{"formula": "isolated neutral Si–Br diatomic system", "case": "head-on impact, CM-frame energies, lowest electronic state obtained", "xc": "scalar-relativistic Hartree-Fock", "remark": "not checked against measurements", "minimum internuclear distance at a collision energy of 1000 eV [angstrom]": 0.502, "minimum internuclear distance at a collision energy of 3000 eV [angstrom]": 0.3285}
{"formula": "isolated neutral Ne–W diatomic system", "case": "head-on impact, CM-frame energies, lowest electronic state obtained", "xc": "scalar-relativistic MP2", "remark": "not checked against measurements; lacks spin-orbit coupling, which matters here", "minimum internuclear distance at a collision energy of 1 eV [angstrom]": 2.158, "minimum internuclear distance at a collision energy of 3 eV [angstrom]": 1.772, "minimum internuclear distance at a collision energy of 10 eV [angstrom]": 1.470, "minimum internuclear distance at a collision energy of 30 eV [angstrom]": 1.221, "minimum internuclear distance at a collision energy of 100 eV [angstrom]": 0.940, "minimum internuclear distance at a collision energy of 300 eV [angstrom]": 0.716}